Simulation summary

At the r²SCAN level, V2RhIr (Cmmm) shows a net magnetization of 0.0 μB per atom. At the r2SCAN+rVV10 level, C16H22CuN4O10 (P-1) shows a net magnetization of 0.0 μB per atom. According to r²SCAN, MoFeB (Pnma) has a net magnetization of 0.0 μB per atom. According to r²SCAN, La12AgIn3 (P4/mmm) has a net magnetization of 0.0 μB per atom. At the r²SCAN level, Ca2CoC4 (Ibam) shows a net magnetization of 0.0 μB per atom. According to r2SCAN+U+rVV10, TlCuSbBr6 (C2) has a net magnetization of 0.0 μB per atom. At the r²SCAN level, Ti5Pd3 (P4/mmm) shows a net magnetization of 0.0 μB per atom. According to r²SCAN, V5MoCr6 (Cmmm) has a net magnetization of 0.3 μB per atom. At the r²SCAN level, V12FeGa3 (Pmmm) shows a net magnetization of 0.1 μB per atom. At the r2SCAN+U level, CeNb6Cl18 (R-3) shows a net magnetization of 0.0 μB per atom. At the r2SCAN+rVV10 level, Ba2InCrTe5 (Cmc21) shows a net magnetization of 0.0 μB per atom. At the r²SCAN level, Pa2AsON (P3m1) shows a net magnetization of 0.0 μB per atom. At the r²SCAN level, Rb2KZnF6 (I4/m) shows a net magnetization of 0.1 μB per atom. According to r²SCAN, Ni3Rh7 (P-1) has a net magnetization of 0.0 μB per atom. At the r²SCAN level, LaAgAs (P63/mmc) shows a net magnetization of 0.1 μB per atom. According to r2SCAN+rVV10, C14H14N2NiO5S2 (P-1) has a net magnetization of 0.0 μB per atom. At the r2SCAN+U level, CaCu3Fe2Sb2O12 (Pn-3) shows a net magnetization of 0.3 μB per atom. At the r2SCAN+rVV10 level, LiPaI4 (C2/m) shows a net magnetization of 0.3 μB per atom. According to r²SCAN, RuP3O9 (C2/c) has a net magnetization of 0.0 μB per atom. According to r2SCAN+rVV10, Rb2Bi2US6 (C2/m) has a net magnetization of 0.0 μB per atom. At the r²SCAN level, Y6RhAl2 (P-62m) shows a net magnetization of 0.3 μB per atom. According to r2SCAN+rVV10, Cs4ThNp3Se8 (R-3m) has a net magnetization of 0.8 μB per atom. According to r²SCAN, Mg3NiPd12 (P4/mmm) has a net magnetization of 0.1 μB per atom. According to r²SCAN, TiMnSi2 (Immm) has a net magnetization of 0.0 μB per atom.